HSE06 on r²SCAN geometries predicts that a Ga atom (neighbours O at 1.80, 1.81, 1.91 and 2.08 Å; nearest metal Ga at 3.08 Å; 2.22 Å from the defect) at an O vacancy (charge +2; the missing O was bonded to 1 In, 1 Ga and 1 Zn; nearest metals Ga at 2.2 Å, In at 2.5 Å, Zn at 2.6 Å, In at 3.1 Å and Ga at 3.5 Å) in amorphous 3:2:1 indium-gallium-zinc oxide (remark: such values missed their lab check; a learned potential made the glass) has a quadrupole coupling C_Q of ⁷¹Ga of 39.7 MHz and a field-gradient asymmetry η of 0.80.
r²SCAN with semicore states predicts that a Ga atom (bonded to 4 O at 1.83 to 1.89 Å) in amorphous Ga-Zn oxide (Ga:Zn = 5:1) (defect-free, quenched sample 5) (remark: such values missed their lab check; a learned potential made the glass) has a quadrupole coupling C_Q of ⁷¹Ga of 11.4 MHz.
r²SCAN predicts that a Ga atom (bonded to 4 O; 2.98 Å from the defect) at an O vacancy (charge +2; the missing O was bonded to 2 Ga and 1 Zn; nearest metals Ga at 3.0 Å, Zn at 3.0 Å, Ga at 3.0 Å, Ga at 3.0 Å and Ga at 3.7 Å) in amorphous ternary oxide containing gallium and zinc in a mole ratio of 1 to 1 (remark: such values missed their lab check; a learned potential made the glass; includes a lasting rearrangement of the glass) has a quadrupole coupling C_Q of ⁷¹Ga of 15.9 MHz and a field-gradient asymmetry η of 0.38.
r²SCAN with semicore states predicts that a Ga atom (bonded to 4 O at 1.83 to 1.88 Å) in amorphous In-Ga-Zn oxide (In:Ga:Zn = 2:1:2) (defect-free, quenched sample 7) (remark: such values missed their lab check; a learned potential made the glass) has a quadrupole coupling C_Q of ⁷¹Ga of 17.8 MHz.
LAK on r²SCAN geometries gives a Ga atom (bonded to 4 O; 3.53 Å from the defect) at an O vacancy with one H 2.2 Å away (charge -1; as H on metal; the missing O was bonded to 3 Ga; the metals nearest to the vacant site are Ga at 1.6 Å, Ga at 1.6 Å, Ga at 2.5 Å, Ga at 3.2 Å and Ga at 3.3 Å) in amorphous 1:3:2 indium-gallium-zinc oxide (remark: such values missed their lab check; a learned potential made the glass; metals trap two of the electrons, and in HSE06 such forms are almost never as stable as charge +1) a quadrupole coupling C_Q of ⁷¹Ga of 17.1 MHz.
HSE06 on r²SCAN geometries gives a Ga atom (neighbours O at 1.87, 1.89, 1.96, 1.97 and 2.03 Å; nearest metal Ga at 2.97 Å; 3.92 Å from the defect) at an O vacancy (charge +2; the missing O was bonded to 3 Ga; nearest metals Ga at 2.1 Å, Ga at 2.4 Å, Ga at 3.0 Å, Ga at 3.1 Å and Ga at 3.6 Å) in amorphous In-Ga oxide (In:Ga = 1:5) (remark: such values missed their lab check; a learned potential made the glass; includes a lasting rearrangement of the glass) a quadrupole coupling C_Q of ⁷¹Ga of -14.0 MHz and a field-gradient asymmetry η of 0.74.
r²SCAN predicts that a Ga atom (bonded to 4 O; 2.88 Å from the defect) at interstitial H (charge -1; as H on metal; nearest metals Zn at 1.6 Å, Ga at 1.9 Å, Ga at 2.9 Å, Ga at 2.9 Å and Ga at 3.0 Å) in amorphous Ga-Zn oxide (Ga:Zn = 2:1) (remark: such values missed their lab check; a learned potential made the glass; usually not the lowest form at this charge; the sign means little, as η is near 1) has a quadrupole coupling C_Q of ⁷¹Ga of -15.1 MHz and a field-gradient asymmetry η of 0.91.
r²SCAN predicts that a Ga atom (bonded to 4 O; 3.38 Å from the defect) at interstitial H (charge -1; as H on metal; nearest metals Ga at 1.5 Å, Ga at 2.5 Å, Ga at 2.7 Å, In at 2.9 Å and In at 3.2 Å) in amorphous 2:3:1 indium-gallium-zinc oxide (remark: such values missed their lab check; a learned potential made the glass; usually not the lowest form at this charge) has a quadrupole coupling C_Q of ⁷¹Ga of 20.4 MHz and a field-gradient asymmetry η of 0.42.
r²SCAN gives a Ga atom (bonded to 4 O; 3.26 Å from the defect) at an O vacancy with one H 4.3 Å away (charge +1; as H on metal; the missing O was bonded to 2 In and 1 Ga; the metals nearest to the vacant site are Ga at 1.9 Å, In at 2.4 Å, In at 2.9 Å, Zn at 3.3 Å and Zn at 4.0 Å) in InGaZnO4 (amorphous, low density, 4.75 g/cm³) (remark: such values missed their lab check; a learned potential made the glass) a quadrupole coupling C_Q of ⁷¹Ga of -19.3 MHz and a field-gradient asymmetry η of 0.71.
r²SCAN predicts that a Ga atom (bonded to 4 O; 2.29 Å from the defect) at interstitial H (charge +1; as a hydroxyl; nearest metals Ga at 2.3 Å, Ga at 2.4 Å, Ga at 2.4 Å, Ga at 2.5 Å and Ga at 2.9 Å) in Ga2O3 in the amorphous phase (remark: such values missed their lab check; a learned potential made the glass) has a quadrupole coupling C_Q of ⁷¹Ga of -12.5 MHz and a field-gradient asymmetry η of 0.66.
LAK on r²SCAN geometries predicts that a Ga atom (neighbours O at 1.82, 1.85 and 1.86 Å; H at 1.57 Å; nearest metal Ga at 3.14 Å; 1.57 Å from the defect) at an O vacancy holding one H (charge -1; as H on metal; the missing O was bonded to 1 In and 2 Ga; nearest metals In at 1.7 Å, Ga at 1.9 Å, Ga at 2.4 Å, In at 3.2 Å and Ga at 3.4 Å) in amorphous ternary oxide containing indium and gallium in a mole ratio of 2 to 1 (remark: such values missed their lab check; a learned potential made the glass; it may ionize in a larger cell; metals trap two of the electrons, and in HSE06 such forms are almost never as stable as charge +1) has a quadrupole coupling C_Q of ⁷¹Ga of 8.0 MHz and a field-gradient asymmetry η of 0.41.
LAK on r²SCAN geometries predicts that a Ga atom (bonded to 6 O; to 5 O without the defect; 3.95 Å from the defect) at interstitial H (charge -1; as H on metal; nearest metals In at 1.8 Å, In at 2.2 Å, In at 2.5 Å, Ga at 3.0 Å and Ga at 3.2 Å) in amorphous ternary oxide containing indium and gallium in a mole ratio of 1 to 1 (remark: such values missed their lab check; a learned potential made the glass; usually not the lowest form at this charge) has a quadrupole coupling C_Q of ⁷¹Ga of -24.1 MHz.
r²SCAN with semicore states predicts that a Ga atom (bonded to 4 O at 1.81 to 1.89 Å) in amorphous ternary oxide containing gallium and zinc in a mole ratio of 1 to 5 (defect-free, melt-quenched sample 6) (remark: such values missed their lab check; a learned potential made the glass; the sign means little, as η is near 1) has a quadrupole coupling C_Q of ⁷¹Ga of -13.5 MHz.
LAK on r²SCAN geometries predicts that a Ga atom (bonded to 5 O; 3.60 Å from the defect) at interstitial H (charge -1; as a hydroxyl; nearest metals Ga at 2.4 Å, In at 2.7 Å, Ga at 2.8 Å, Ga at 3.1 Å and Ga at 3.2 Å) in amorphous ternary oxide containing indium and gallium in a mole ratio of 1 to 2 (remark: such values missed their lab check; a learned potential made the glass; metals trap two of the electrons, and in HSE06 such forms are almost never as stable as charge +1; includes a lasting rearrangement of the glass) has a quadrupole coupling C_Q of ⁷¹Ga of 6.5 MHz.
LAK on r²SCAN geometries gives a Ga atom (bonded to 5 O; to 4 O without the defect; 3.88 Å from the defect) at an O vacancy holding two H (charge 0; as two H on metals; the missing O was bonded to 3 Ga; nearest metals Ga at 2.1 Å, Ga at 2.3 Å, Ga at 2.9 Å, Zn at 3.0 Å and Ga at 3.2 Å) in amorphous 1:4:1 indium-gallium-zinc oxide (remark: such values missed their lab check; a learned potential made the glass; includes a lasting rearrangement of the glass) a quadrupole coupling C_Q of ⁷¹Ga of -17.4 MHz.
r²SCAN with semicore states gives a Ga atom (bonded to 4 O at 1.82 to 1.92 Å) in amorphous 1:3:6 indium-gallium-zinc oxide (defect-free, melt-quenched sample 7) (remark: such values missed their lab check; a learned potential made the glass) a quadrupole coupling C_Q of ⁷¹Ga of 18.2 MHz.
LAK on r²SCAN geometries gives a Ga atom (bonded to 4 O at 1.80 to 1.85 Å) in amorphous 1:2:1 indium-gallium-zinc oxide (defect-free, melt-quenched sample 5) (remark: such values missed their lab check; a learned potential made the glass; the sign means little, as η is near 1) a quadrupole coupling C_Q of ⁷¹Ga of 6.4 MHz.
r²SCAN with semicore states predicts that a Ga atom (bonded to 4 O at 1.80 to 1.89 Å) in amorphous ternary oxide containing indium and gallium in a mole ratio of 3 to 1 (defect-free, melt-quenched sample 5) (remark: such values missed their lab check; a learned potential made the glass) has a quadrupole coupling C_Q of ⁷¹Ga of 23.1 MHz.
HSE06 on r²SCAN geometries predicts that a Ga atom (bonded to 4 O; 3.68 Å from the defect) at interstitial H (charge -1; as H on metal; nearest metals In at 1.8 Å, In at 1.9 Å, Zn at 2.7 Å, Zn at 3.0 Å and In at 3.2 Å) in amorphous 2:1:1 indium-gallium-zinc oxide (remark: such values missed their lab check; a learned potential made the glass; usually not the lowest form at this charge; the sign means little, as η is near 1) has a quadrupole coupling C_Q of ⁷¹Ga of -13.6 MHz.
HSE06 on r²SCAN geometries gives a Ga atom (with a share of the trapped electrons; neighbours O at 1.94, 1.98 and 2.00 Å; nearest metal Zn at 2.49 Å; 4.29 Å from the defect) at interstitial H (charge -1; as a hydroxyl; nearest metals Zn at 2.4 Å, Zn at 2.5 Å, Zn at 2.6 Å, Zn at 2.7 Å and In at 2.8 Å) in amorphous 1:1:2 indium-gallium-zinc oxide (remark: such values missed their lab check; a learned potential made the glass; it may ionize in a larger cell; metals trap two of the electrons, and in HSE06 such forms are almost never as stable as charge +1) a quadrupole coupling C_Q of ⁷¹Ga of -25.3 MHz and a field-gradient asymmetry η of 0.05.
LAK on r²SCAN geometries predicts that a Ga atom (bonded to 4 O; 3.77 Å from the defect) at an O vacancy (charge 0; the missing O was bonded to 1 Ga and 2 Zn; nearest metals Zn at 1.3 Å, Ga at 1.6 Å, Zn at 1.7 Å, Zn at 3.4 Å and Ga at 3.5 Å) in amorphous ternary oxide containing gallium and zinc in a mole ratio of 1 to 2 (remark: such values missed their lab check; a learned potential made the glass; the sign means little, as η is near 1) has a quadrupole coupling C_Q of ⁷¹Ga of 10.2 MHz.